First-principles data

Formula  Space group  Case  Theory  Remark  Result
LuGaO3  P2/m, #10  -  SevenNet-0+D3(BJ) (machine-learned potential)  -  lowest zone-center optical phonon frequency (negative if imaginary) -106.5 1/cm
ordered In0.75Ga0.25Te0.25Se0.75  R3m, #160  uniaxial strain ∥ [11-20]: -0.8%  r2SCAN+D3(BJ)  -  mean atomic volume 30 Å3/atom
Pb5Si4C3  Pm  -  r2SCAN meta-GGA  -  density of states within about 0.4 eV of the Fermi energy 0.250 states/eV per atom
Ga2Sc2Y3N7  I4/mmm, #139  in the unit cell of Y3Sc2In2N7  r2SCAN meta-GGA  -  mean nearest-neighbour (NN) spacing 2.212 angstrom; avg. NN distance at the Ga site (6 neighbors) 2.327 angstrom
plutonium trichloride  -  2D form  HSE06 hybrid DFT  -  magnetic moment per atom 1.2 μB per atom
SnNiRu2  P4/mmm, #123  -  r2SCAN meta-GGA  -  lowest zone-center optical phonon frequency (negative if imaginary) 68.86 1/cm
Pd4NiCoSn2  Pmmm  -  SevenNet-0 (machine-learned potential)  without LO-TO splitting  ω_max(Γ) 188 1/cm
2H-vanadium disulfide  -  -  rev-vdW-DF2  -  density of states within about 0.2 eV of the Fermi energy 0.561 states/eV per atom; spin polarisation in the vicinity of the Fermi level -34.79 %; max. atomic spin moment m_s 0.702 μB
ordered PbMgS0.5Se1.5  P3m1, #156  -  r2SCAN meta-GGA  -  effective mass of electrons 0.47 m₀
silver lanthanum tungstate  I-4, #82  uniaxial strain ∥ [110]: +1.5%  HSE06 hybrid DFT  -  computed lowest direct bandgap 4.742 eV; energy relative to the unstrained structure 0.704 meV per atom; uniaxial normal stress (compression negative) 1.174 GPa
AgAl7  Fm-3m  -  DFT-LDA  -  density of states within about 0.2 eV of the Fermi energy 0.306 states/eV per atom
Bi2SeTe2  R3m, #160  -  rev-vdW-DF2  doubtful: the gap is so narrow that the bands may be inverted  effective mass of electrons 0.09 m₀
CoLaAs2  P4/nmm, #129  in the unit cell of LaCoSb2  DFT (PBEsol)  -  density of states within about 0.2 eV of the Fermi energy 0.595 states/eV per atom; spin polarisation in the vicinity of the Fermi level 2.69 %; max. atomic spin moment m_s 0.941 μB; magnetocrystalline anisotropy energy E_MCA (positive favors an easy axis) 0.004 meV per atom; uniaxial magnetocrystalline anisotropy constant K_u (positive for easy axis) 0.028 MJ/m³; element-resolved orbital moment for the most magnetic element 0.058 μB
Hf2BiNaO6  C2/m, #12  -  DFT (PBEsol)  -  elastic Debye temperature θ_D 280.7 K
PtNb3Ta2  Cmmm, #65  -  MACE-MPA-0 (machine-learned potential)  -  lowest zone-center optical phonon frequency (negative if imaginary) 78.41 1/cm
Mo2NbTe6  C2/m, #12  -  r2SCAN+rVV10  -  formation enthalpy -0.3 eV/atom